Simulation summary

- LuSbBr6 in C2: HSE06+D3 avg. NN distance at the Br site (2 neighbors) 2.780 angstrom